DFT results

non-spin-polarized r2SCAN+rVV10//rev-vdW-DF2 run on the reaction PH3* → PH2* + H* on Mo5Si3(110) (remark: the same calculation in rev-vdW-DF2 missed its lab check; these minima needn't be the lowest) finished: E_TS − E_min, with min the local minimum just before the transition state = 0.036 eV, reverse activation barrier from the local minimum immediately after the transition state = 0.229 eV
non-spin-polarized r2SCAN+rVV10//rev-vdW-DF2 run on the reaction CHNH* → HCN* + H* on η2-CuAl(001) (remark: the same calculation in rev-vdW-DF2 missed its lab check; these minima needn't be the lowest) finished: E_TS − E_min, with min the local minimum just before the transition state = 1.879 eV, reverse activation barrier from the local minimum immediately after the transition state = 0.662 eV